Simulation summary

| compound | symmetry | case | method | result |
|---|---|---|---|---|
| ZrTi2Ni9 | R-3m | (0001) surface, 12.5 Å film | r²SCAN | work function 4.96 eV |
| RuCo₃Ni₃ | R3m, No. 160 | (112̄0) surface plane, 5.0 Å film | GGA-PBEsol | surface energy 2.77 J/m2 |
| Mo₃Co₃Al₂ | R32, No. 155 | Zn_Al defect, 1 in 8 | r²SCAN | lattice constant a 6.950 Å; lattice constant c 7.576 Å; mean distance from the doped site to its 13 nearest neighbours 2.721 Å; change in volume per atom -0.203 % |
| WMo₉ | P4/mmm, No. 123 | - | optPBE-vdW | density of states within about 0.4 eV of the Fermi level 0.653 states/eV per atom |
| CsLaTe₂ | R3m, No. 160 | S_Te defect (site 1 of 2), 1 in 14 | r²SCAN | computed widest gap near the Fermi level 2.122 eV; computed gap between filled and empty levels 2.122 eV |
| V₅GaAl₂ | I4/mmm, No. 139 | - | BEEF-vdW | density of states within about 0.2 eV of the Fermi level 0.861 states/eV per atom |
| hexagonal ZnSe | - | Sn_Se defect, 1 in 18 | r²SCAN | net spin moment of the cell 2 μB; largest spin moment on one atom 0.361 μB |
| InGaPAs | Pmm2 | (010) surface, 18.3 Å film | r²SCAN | surface energy 0.68 J/m2 |